Relaxed structures from a DFT study of CH3CCH2 adsorbed on Al/Cu-terminated η2-CuAl(001) (axes b < c < a)

They can include metastable forms and reference structures, such as a clean host or a free molecule. Learned potentials proposed many of the starting structures, and made any amorphous part.

A slab (Al60C3Cu55H5), relaxed in rev-vdW-DF2 with the first 80 atoms held:
123
Lattice="11.861 0 0 -5.7262 10.3872 0 0 0 27.5" pbc="T T F"
Al 3.222 1.439 6
Cu 5.719 1.651 6.026
Al -0.295 3.516 6
Cu 2.202 3.728 6.026
Al 8.048 5.594 6
Cu -1.315 5.806 6.026
Al 4.531 7.671 6
Cu 7.028 7.883 6.026
Al 1.013 9.749 6
Cu 3.511 9.961 6.026
Al 8.217 1.863 6.053
Al 4.699 3.94 6.053
Al 1.182 6.018 6.053
Al -2.335 8.095 6.053
Al 6.008 10.173 6.053
Cu 1.074 1.818 7.314
Cu 9.417 3.895 7.314
Cu 5.9 5.973 7.314
Cu 2.382 8.05 7.314
Cu -1.135 10.128 7.314
Cu 10.333 1.429 7.399
Cu 6.815 3.507 7.399
Cu 3.298 5.584 7.399
Cu -0.219 7.662 7.399
Cu -3.737 9.739 7.399
Al 5.745 1.694 8.638
Al 2.228 3.772 8.638
Al -1.29 5.849 8.638
Al 7.054 7.926 8.638
Al 3.536 10.004 8.638
Al 2.954 0.985 8.86
Al -0.563 3.063 8.86
Al 7.78 5.14 8.86
Al 4.263 7.217 8.86
Al 0.745 9.295 8.86
Al 0.163 0.276 9.083
Al 8.507 2.353 9.083
Al 4.989 4.431 9.083
Al 1.472 6.508 9.083
Al -2.046 8.586 9.083
Cu 7.436 0.541 10.321
Cu 3.919 2.618 10.321
Cu 0.401 4.696 10.321
Cu -3.116 6.773 10.321
Cu 5.227 8.851 10.321
Cu 4.834 0.152 10.406
Cu 1.317 2.229 10.406
Cu -2.201 4.307 10.406
Cu 6.143 6.384 10.406
Cu 2.625 8.462 10.406
Al 9.552 0.107 11.668
Cu 0.189 0.319 11.694
Al 2.686 0.531 11.72
Al 6.035 2.185 11.668
Cu 8.532 2.397 11.694
Al -0.832 2.608 11.72
Al 2.517 4.262 11.668
Cu 5.015 4.474 11.694
Al 7.512 4.686 11.72
Al -1 6.34 11.668
Cu 1.497 6.551 11.694
Al 3.995 6.763 11.72
Al -4.518 8.417 11.668
Cu -2.02 8.629 11.694
Al 0.477 8.841 11.72
Cu 7.404 0.486 12.982
Cu 3.886 2.564 12.982
Cu 0.369 4.641 12.982
Cu -3.148 6.718 12.982
Cu 5.195 8.796 12.982
Cu 4.802 0.097 13.067
Cu 1.284 2.175 13.067
Cu -2.233 4.252 13.067
Cu 6.111 6.33 13.067
Cu 2.593 8.407 13.067
Al 0.214 0.362 14.305
Al 8.557 2.44 14.305
Al 5.04 4.517 14.305
Al 1.523 6.595 14.305
Al -1.995 8.672 14.305
Al 5.78 1.787 14.509
Al 2.266 3.843 14.538
Al -1.254 5.913 14.537
Al 7.091 7.995 14.531
Al 3.567 10.013 14.59
Al -0.53 3.115 14.723
Al 0.731 9.34 14.721
Al 2.985 1.033 14.756
Al 7.806 5.182 14.768
Al 4.323 7.244 14.755
Cu 7.675 0.934 16.04
Cu 10.239 1.323 16.001
Cu 6.771 3.338 16.108
Cu 3.211 5.468 16.083
Cu -0.3 7.52 16.071
Cu -3.817 9.591 16.071
Cu 4.178 3.068 16.182
Cu 0.661 5.152 16.18
Cu -2.863 7.183 16.195
Cu 5.462 9.316 16.199
Al 0.58 1.018 17.056
Al 5.412 5.156 17.11
Al 1.922 7.296 17.13
Al -1.625 9.29 17.124
Al 5.52 1.29 17.249
Cu -0.477 3.219 17.208
Cu 0.837 9.463 17.213
Cu 3.042 1.142 17.254
Al 1.993 3.397 17.309
Cu 7.871 5.236 17.293
Al -1.551 5.389 17.289
Cu 4.346 7.433 17.271
Al 6.816 7.537 17.305
Al 8.889 2.858 17.466
Al 3.333 9.816 17.591
C 9.364 0.747 19.13
H 7.429 1.692 19.164
H 11.473 0.197 19.342
C 8.487 1.766 19.451
C 10.647 0.672 19.903
H -0.873 1.646 20.292
H 8.704 2.462 20.273
H 10.464 0.011 20.771

A slab (Al60C3Cu55H5), relaxed in rev-vdW-DF2 with the first 80 atoms held:
123
Lattice="11.861 0 0 -5.7262 10.3872 0 0 0 27.5" pbc="T T F"
Al 3.222 1.439 6
Cu 5.719 1.651 6.026
Al -0.295 3.516 6
Cu 2.202 3.728 6.026
Al 8.048 5.594 6
Cu -1.315 5.806 6.026
Al 4.531 7.671 6
Cu 7.028 7.883 6.026
Al 1.013 9.749 6
Cu 3.511 9.961 6.026
Al 8.217 1.863 6.053
Al 4.699 3.94 6.053
Al 1.182 6.018 6.053
Al -2.335 8.095 6.053
Al 6.008 10.173 6.053
Cu 1.074 1.818 7.314
Cu 9.417 3.895 7.314
Cu 5.9 5.973 7.314
Cu 2.382 8.05 7.314
Cu -1.135 10.128 7.314
Cu 10.333 1.429 7.399
Cu 6.815 3.507 7.399
Cu 3.298 5.584 7.399
Cu -0.219 7.662 7.399
Cu -3.737 9.739 7.399
Al 5.745 1.694 8.638
Al 2.228 3.772 8.638
Al -1.29 5.849 8.638
Al 7.054 7.926 8.638
Al 3.536 10.004 8.638
Al 2.954 0.985 8.86
Al -0.563 3.063 8.86
Al 7.78 5.14 8.86
Al 4.263 7.217 8.86
Al 0.745 9.295 8.86
Al 0.163 0.276 9.083
Al 8.507 2.353 9.083
Al 4.989 4.431 9.083
Al 1.472 6.508 9.083
Al -2.046 8.586 9.083
Cu 7.436 0.541 10.321
Cu 3.919 2.618 10.321
Cu 0.401 4.696 10.321
Cu -3.116 6.773 10.321
Cu 5.227 8.851 10.321
Cu 4.834 0.152 10.406
Cu 1.317 2.229 10.406
Cu -2.201 4.307 10.406
Cu 6.143 6.384 10.406
Cu 2.625 8.462 10.406
Al 9.552 0.107 11.668
Cu 0.189 0.319 11.694
Al 2.686 0.531 11.72
Al 6.035 2.185 11.668
Cu 8.532 2.397 11.694
Al -0.832 2.608 11.72
Al 2.517 4.262 11.668
Cu 5.015 4.474 11.694
Al 7.512 4.686 11.72
Al -1 6.34 11.668
Cu 1.497 6.551 11.694
Al 3.995 6.763 11.72
Al -4.518 8.417 11.668
Cu -2.02 8.629 11.694
Al 0.477 8.841 11.72
Cu 7.404 0.486 12.982
Cu 3.886 2.564 12.982
Cu 0.369 4.641 12.982
Cu -3.148 6.718 12.982
Cu 5.195 8.796 12.982
Cu 4.802 0.097 13.067
Cu 1.284 2.175 13.067
Cu -2.233 4.252 13.067
Cu 6.111 6.33 13.067
Cu 2.593 8.407 13.067
Al 0.214 0.362 14.305
Al 8.557 2.44 14.305
Al 5.04 4.517 14.305
Al 1.523 6.595 14.305
Al -1.995 8.672 14.305
Al 5.787 1.76 14.53
Al 2.267 3.834 14.537
Al -1.246 5.917 14.538
Al 7.118 8.002 14.509
Al 3.53 10.035 14.59
Al -0.534 3.117 14.723
Al 4.308 7.227 14.72
Al 2.978 1.028 14.768
Al 7.806 5.19 14.756
Al 0.74 9.36 14.755
Cu 10.285 1.295 16
Cu 5.456 9.249 16.04
Cu 6.724 3.364 16.07
Cu 3.212 5.445 16.071
Cu -0.28 7.529 16.083
Cu -3.863 9.618 16.108
Cu 7.73 0.97 16.198
Cu 4.155 3.037 16.195
Cu 0.675 5.143 16.18
Cu -2.848 7.218 16.182
Al 8.954 3.076 17.056
Al 5.403 5.138 17.124
Al 1.944 7.282 17.131
Al -1.615 9.305 17.11
Cu -0.468 3.213 17.208
Cu 4.365 7.378 17.213
Al 6.808 7.534 17.249
Cu 2.994 1.111 17.293
Al 5.519 1.298 17.305
Al 1.95 3.319 17.288
Cu 7.875 5.292 17.254
Al -1.505 5.463 17.309
Cu 0.894 9.472 17.271
Al 0.42 0.854 17.466
Al 3.47 9.734 17.59
C 10.202 0.25 19.129
H 6.235 9.397 19.166
H 8.706 1.837 19.337
C 5.792 10.36 19.451
C 9.516 1.339 19.901
H 0.162 0.5 20.273
H 10.205 2.103 20.296
H 9.02 0.857 20.765

A slab (Al60C3Cu55H5), relaxed in rev-vdW-DF2 with the first 80 atoms held:
123
Lattice="11.861 0 0 -5.7262 10.3872 0 0 0 27.5" pbc="T T F"
Al 3.222 1.439 6
Cu 5.719 1.651 6.026
Al -0.295 3.516 6
Cu 2.202 3.728 6.026
Al 8.048 5.594 6
Cu -1.315 5.806 6.026
Al 4.531 7.671 6
Cu 7.028 7.883 6.026
Al 1.013 9.749 6
Cu 3.511 9.961 6.026
Al 8.217 1.863 6.053
Al 4.699 3.94 6.053
Al 1.182 6.018 6.053
Al -2.335 8.095 6.053
Al 6.008 10.173 6.053
Cu 1.074 1.818 7.314
Cu 9.417 3.895 7.314
Cu 5.9 5.973 7.314
Cu 2.382 8.05 7.314
Cu -1.135 10.128 7.314
Cu 10.333 1.429 7.399
Cu 6.815 3.507 7.399
Cu 3.298 5.584 7.399
Cu -0.219 7.662 7.399
Cu -3.737 9.739 7.399
Al 5.745 1.694 8.638
Al 2.228 3.772 8.638
Al -1.29 5.849 8.638
Al 7.054 7.926 8.638
Al 3.536 10.004 8.638
Al 2.954 0.985 8.86
Al -0.563 3.063 8.86
Al 7.78 5.14 8.86
Al 4.263 7.217 8.86
Al 0.745 9.295 8.86
Al 0.163 0.276 9.083
Al 8.507 2.353 9.083
Al 4.989 4.431 9.083
Al 1.472 6.508 9.083
Al -2.046 8.586 9.083
Cu 7.436 0.541 10.321
Cu 3.919 2.618 10.321
Cu 0.401 4.696 10.321
Cu -3.116 6.773 10.321
Cu 5.227 8.851 10.321
Cu 4.834 0.152 10.406
Cu 1.317 2.229 10.406
Cu -2.201 4.307 10.406
Cu 6.143 6.384 10.406
Cu 2.625 8.462 10.406
Al 9.552 0.107 11.668
Cu 0.189 0.319 11.694
Al 2.686 0.531 11.72
Al 6.035 2.185 11.668
Cu 8.532 2.397 11.694
Al -0.832 2.608 11.72
Al 2.517 4.262 11.668
Cu 5.015 4.474 11.694
Al 7.512 4.686 11.72
Al -1 6.34 11.668
Cu 1.497 6.551 11.694
Al 3.995 6.763 11.72
Al -4.518 8.417 11.668
Cu -2.02 8.629 11.694
Al 0.477 8.841 11.72
Cu 7.404 0.486 12.982
Cu 3.886 2.564 12.982
Cu 0.369 4.641 12.982
Cu -3.148 6.718 12.982
Cu 5.195 8.796 12.982
Cu 4.802 0.097 13.067
Cu 1.284 2.175 13.067
Cu -2.233 4.252 13.067
Cu 6.111 6.33 13.067
Cu 2.593 8.407 13.067
Al 0.214 0.362 14.305
Al 8.557 2.44 14.305
Al 5.04 4.517 14.305
Al 1.523 6.595 14.305
Al -1.995 8.672 14.305
Al 2.263 3.864 14.509
Al -1.252 5.92 14.538
Al 7.089 7.991 14.537
Al 3.573 10.072 14.53
Al 5.775 1.703 14.591
Al 2.94 1.03 14.72
Al 7.814 5.193 14.723
Al -0.532 3.11 14.756
Al 4.289 7.26 14.767
Al 0.805 9.322 14.755
Cu 4.156 3.011 16.039
Cu 6.721 3.401 16
Cu 10.252 1.281 16.071
Cu 3.253 5.416 16.108
Cu -0.306 7.545 16.083
Cu -3.818 9.597 16.071
Cu 7.67 1.007 16.2
Cu 0.661 5.146 16.182
Cu -2.857 7.23 16.18
Cu 5.48 9.26 16.195
Al 0.583 0.98 17.124
Al 8.924 3.096 17.055
Al 1.894 7.234 17.109
Al -1.596 9.373 17.131
Cu 3.045 1.153 17.213
Al 2.002 3.368 17.248
Cu 7.865 5.297 17.209
Cu -0.476 3.219 17.254
Al -1.525 5.475 17.309
Cu 4.353 7.314 17.293
Al 6.791 7.466 17.289
Cu 0.828 9.512 17.271
Al 3.298 9.615 17.305
Al 5.371 4.936 17.466
Al 5.54 1.508 17.591
C 5.842 2.827 19.13
H 3.906 3.77 19.164
H 7.957 2.299 19.335
C 4.963 3.845 19.451
C 7.124 2.752 19.904
H 7.452 3.721 20.314
H 5.181 4.542 20.273
H 6.947 2.07 20.756

A slab (Al60C3Cu55H5), relaxed in rev-vdW-DF2 with the first 80 atoms held:
123
Lattice="11.861 0 0 -5.7262 10.3872 0 0 0 27.5" pbc="T T F"
Al 3.222 1.439 6
Cu 5.719 1.651 6.026
Al -0.295 3.516 6
Cu 2.202 3.728 6.026
Al 8.048 5.594 6
Cu -1.315 5.806 6.026
Al 4.531 7.671 6
Cu 7.028 7.883 6.026
Al 1.013 9.749 6
Cu 3.511 9.961 6.026
Al 8.217 1.863 6.053
Al 4.699 3.94 6.053
Al 1.182 6.018 6.053
Al -2.335 8.095 6.053
Al 6.008 10.173 6.053
Cu 1.074 1.818 7.314
Cu 9.417 3.895 7.314
Cu 5.9 5.973 7.314
Cu 2.382 8.05 7.314
Cu -1.135 10.128 7.314
Cu 10.333 1.429 7.399
Cu 6.815 3.507 7.399
Cu 3.298 5.584 7.399
Cu -0.219 7.662 7.399
Cu -3.737 9.739 7.399
Al 5.745 1.694 8.638
Al 2.228 3.772 8.638
Al -1.29 5.849 8.638
Al 7.054 7.926 8.638
Al 3.536 10.004 8.638
Al 2.954 0.985 8.86
Al -0.563 3.063 8.86
Al 7.78 5.14 8.86
Al 4.263 7.217 8.86
Al 0.745 9.295 8.86
Al 0.163 0.276 9.083
Al 8.507 2.353 9.083
Al 4.989 4.431 9.083
Al 1.472 6.508 9.083
Al -2.046 8.586 9.083
Cu 7.436 0.541 10.321
Cu 3.919 2.618 10.321
Cu 0.401 4.696 10.321
Cu -3.116 6.773 10.321
Cu 5.227 8.851 10.321
Cu 4.834 0.152 10.406
Cu 1.317 2.229 10.406
Cu -2.201 4.307 10.406
Cu 6.143 6.384 10.406
Cu 2.625 8.462 10.406
Al 9.552 0.107 11.668
Cu 0.189 0.319 11.694
Al 2.686 0.531 11.72
Al 6.035 2.185 11.668
Cu 8.532 2.397 11.694
Al -0.832 2.608 11.72
Al 2.517 4.262 11.668
Cu 5.015 4.474 11.694
Al 7.512 4.686 11.72
Al -1 6.34 11.668
Cu 1.497 6.551 11.694
Al 3.995 6.763 11.72
Al -4.518 8.417 11.668
Cu -2.02 8.629 11.694
Al 0.477 8.841 11.72
Cu 7.404 0.486 12.982
Cu 3.886 2.564 12.982
Cu 0.369 4.641 12.982
Cu -3.148 6.718 12.982
Cu 5.195 8.796 12.982
Cu 4.802 0.097 13.067
Cu 1.284 2.175 13.067
Cu -2.233 4.252 13.067
Cu 6.111 6.33 13.067
Cu 2.593 8.407 13.067
Al 0.214 0.362 14.305
Al 8.557 2.44 14.305
Al 5.04 4.517 14.305
Al 1.523 6.595 14.305
Al -1.995 8.672 14.305
Al 5.777 1.753 14.522
Al 2.261 3.856 14.533
Al 3.592 10.072 14.537
Al 7.766 5.122 14.645
Al -1.238 5.811 14.619
Al 7 7.992 14.58
Al 2.982 1.029 14.749
Al 0.778 9.359 14.723
Al -0.488 3.091 14.779
Al 4.239 7.283 14.756
Cu -2.945 7.121 15.826
Cu -0.288 7.557 15.948
Cu -3.772 9.572 16.044
Cu 10.256 1.303 16.084
Cu 6.718 3.332 16.052
Cu 3.222 5.441 16.082
Cu 7.696 0.966 16.165
Cu 4.166 3.035 16.181
Cu 0.608 5.211 16.32
Cu 5.541 9.289 16.262
Al 0.59 0.989 17.125
Al 8.937 3.103 17.134
Al 5.468 5.181 17.101
Cu 7.901 5.262 17.07
Al 1.899 7.223 17.127
Al 5.462 1.193 17.249
Cu 0.828 9.417 17.215
Cu 3.037 1.073 17.26
Cu -0.513 3.302 17.289
Al 1.981 3.381 17.297
Cu 4.429 7.369 17.258
Al 3.321 9.603 17.303
Al -1.724 8.972 17.491
Al 7.044 7.617 17.6
Al -1.601 5.988 17.659
C -2.119 7.577 18.933
C -3.626 7.666 19.254
H -3.829 8.611 19.802
H 7.907 6.848 19.928
H -0.171 7.653 19.96
C -1.252 7.676 20.189
H -1.45 8.615 20.74
H -1.462 6.85 20.893

A slab (Al60C3Cu55H5), relaxed in rev-vdW-DF2 with the first 80 atoms held:
123
Lattice="11.861 0 0 -5.7262 10.3872 0 0 0 27.5" pbc="T T F"
Al 3.222 1.439 6
Cu 5.719 1.651 6.026
Al -0.295 3.516 6
Cu 2.202 3.728 6.026
Al 8.048 5.594 6
Cu -1.315 5.806 6.026
Al 4.531 7.671 6
Cu 7.028 7.883 6.026
Al 1.013 9.749 6
Cu 3.511 9.961 6.026
Al 8.217 1.863 6.053
Al 4.699 3.94 6.053
Al 1.182 6.018 6.053
Al -2.335 8.095 6.053
Al 6.008 10.173 6.053
Cu 1.074 1.818 7.314
Cu 9.417 3.895 7.314
Cu 5.9 5.973 7.314
Cu 2.382 8.05 7.314
Cu -1.135 10.128 7.314
Cu 10.333 1.429 7.399
Cu 6.815 3.507 7.399
Cu 3.298 5.584 7.399
Cu -0.219 7.662 7.399
Cu -3.737 9.739 7.399
Al 5.745 1.694 8.638
Al 2.228 3.772 8.638
Al -1.29 5.849 8.638
Al 7.054 7.926 8.638
Al 3.536 10.004 8.638
Al 2.954 0.985 8.86
Al -0.563 3.063 8.86
Al 7.78 5.14 8.86
Al 4.263 7.217 8.86
Al 0.745 9.295 8.86
Al 0.163 0.276 9.083
Al 8.507 2.353 9.083
Al 4.989 4.431 9.083
Al 1.472 6.508 9.083
Al -2.046 8.586 9.083
Cu 7.436 0.541 10.321
Cu 3.919 2.618 10.321
Cu 0.401 4.696 10.321
Cu -3.116 6.773 10.321
Cu 5.227 8.851 10.321
Cu 4.834 0.152 10.406
Cu 1.317 2.229 10.406
Cu -2.201 4.307 10.406
Cu 6.143 6.384 10.406
Cu 2.625 8.462 10.406
Al 9.552 0.107 11.668
Cu 0.189 0.319 11.694
Al 2.686 0.531 11.72
Al 6.035 2.185 11.668
Cu 8.532 2.397 11.694
Al -0.832 2.608 11.72
Al 2.517 4.262 11.668
Cu 5.015 4.474 11.694
Al 7.512 4.686 11.72
Al -1 6.34 11.668
Cu 1.497 6.551 11.694
Al 3.995 6.763 11.72
Al -4.518 8.417 11.668
Cu -2.02 8.629 11.694
Al 0.477 8.841 11.72
Cu 7.404 0.486 12.982
Cu 3.886 2.564 12.982
Cu 0.369 4.641 12.982
Cu -3.148 6.718 12.982
Cu 5.195 8.796 12.982
Cu 4.802 0.097 13.067
Cu 1.284 2.175 13.067
Cu -2.233 4.252 13.067
Cu 6.111 6.33 13.067
Cu 2.593 8.407 13.067
Al 0.214 0.362 14.305
Al 8.557 2.44 14.305
Al 5.04 4.517 14.305
Al 1.523 6.595 14.305
Al -1.995 8.672 14.305
Al 5.782 1.762 14.53
Al -1.254 5.941 14.51
Al 7.092 7.998 14.538
Al 3.572 10.068 14.537
Al 2.258 3.781 14.59
Al -0.577 3.107 14.72
Al 4.296 7.27 14.724
Al 3.014 1.012 14.755
Al 7.812 5.187 14.756
Al 0.771 9.337 14.768
Cu 0.64 5.088 16.04
Cu 3.204 5.477 16
Cu 10.252 1.287 16.071
Cu 6.735 3.358 16.07
Cu -0.263 7.492 16.109
Cu -3.823 9.622 16.083
Cu 7.689 0.95 16.195
Cu 4.153 3.083 16.198
Cu -2.856 7.223 16.182
Cu 5.487 9.307 16.18
Al 0.613 1.062 17.131
Al 8.926 3.057 17.124
Al 5.406 5.172 17.056
Al -1.623 9.31 17.11
Cu -0.472 3.23 17.213
Al -1.515 5.445 17.249
Cu 4.349 7.373 17.209
Cu 3.037 1.2 17.27
Al 5.508 1.304 17.305
Cu 7.868 5.296 17.254
Al 6.82 7.551 17.309
Cu 0.837 9.39 17.294
Al 3.275 9.543 17.289
Al 1.854 7.012 17.467
Al 2.023 3.582 17.589
C 2.329 4.897 19.13
H 0.396 5.844 19.166
H 4.441 4.35 19.337
C 1.454 5.918 19.451
C 3.613 4.817 19.901
H 3.95 5.787 20.303
H 1.674 6.613 20.274
H 3.43 4.145 20.761
